{"formula": "Al(C2H5)(MeCp) adsorbed on Al/Sc-terminated Al3Sc(111)", "xc": "rev-vdW-DF2", "shortest bond from adsorbate Al to surface Al [Å]": 2.59, "shortest bond from adsorbate Al to surface Sc [Å]": 2.83, "shortest bond from adsorbate C to surface Sc [Å]": 2.78, "longest Al-C bond length within the adsorbate [Å]": 2.08, "longest C-C bond length within the adsorbate [Å]": 1.54}
{"formula": "AlCl3 adsorbed on Al-terminated θ-CuAl2(001) precovered with 15.7 Al per nm²", "case": "1.46 nm² surface supercell", "xc": "rev-vdW-DF2", "shortest bond from adsorbate Al to surface Al [Å]": 2.58, "shortest bond from adsorbate Cl to surface Al [Å]": 2.35, "longest Al-Cl bond length within the adsorbate [Å]": 2.34}
{"formula": "Al(C2H5)3 adsorbed on Al-terminated RuAl(100) precovered with 2.5 acac per nm²", "case": "1.61 nm² cell, acac: acetylacetonate", "xc": "rev-vdW-DF2", "shortest bond from adsorbate Al to surface Al [Å]": 2.62, "shortest bond from adsorbate Al to surface Ru [Å]": 2.71, "shortest bond from adsorbate C to surface Al [Å]": 2.21, "longest Al-C bond length within the adsorbate [Å]": 2.21, "C-C bond length within the adsorbate [Å]": 1.54}
{"formula": "Al(N(CH3)2)Cl2 bound to the Al termination of γ-TiAl(110)", "xc": "rev-vdW-DF2", "shortest bond from adsorbate Al to surface Al [Å]": 2.77, "shortest bond from adsorbate Al to surface Ti [Å]": 2.79, "shortest bond from adsorbate N to surface Al [Å]": 2.00, "shortest bond from adsorbate Cl to surface Al [Å]": 2.38, "Al-N bond length within the adsorbate [Å]": 1.99, "C-N bond length within the adsorbate [Å]": 1.48}
{"formula": "Al(CH3CH(CH2)CH3)2I surface species on the Al-terminated (110) facet of Al3Ti", "xc": "rev-vdW-DF2", "remark": "some starts fell apart, so it may be short-lived", "shortest bond from adsorbate Al to surface Al [Å]": 2.65, "shortest bond from adsorbate Al to surface Ti [Å]": 2.82, "shortest bond from adsorbate C to surface Al [Å]": 2.27, "shortest bond from adsorbate I to surface Al [Å]": 2.77, "longest Al-C bond length within the adsorbate [Å]": 2.23, "longest C-C bond length within the adsorbate [Å]": 1.54}
{"formula": "Al(CH3)2Cl adsorbed on the Al/Ni-terminated (110) surface of NiAl precovered with Al at 12.8 nm⁻²", "case": "0.94 nm² surface supercell", "xc": "rev-vdW-DF2", "shortest bond from adsorbate Al to surface Al [Å]": 2.79, "shortest bond from adsorbate Cl to surface Al [Å]": 2.28, "Al-C bond length within the adsorbate [Å]": 1.97, "Al-Cl bond length within the adsorbate [Å]": 2.44}
{"formula": "Al(N(CH3)2)3F surface species on the Al-terminated (110) facet of Al3Ta", "xc": "rev-vdW-DF2", "shortest bond from adsorbate Al to surface Al [Å]": 3.04, "shortest bond from adsorbate N to surface Al [Å]": 2.03, "longest Al-N bond length within the adsorbate [Å]": 2.05, "longest C-N bond length within the adsorbate [Å]": 1.49, "Al-F bond length within the adsorbate [Å]": 1.71}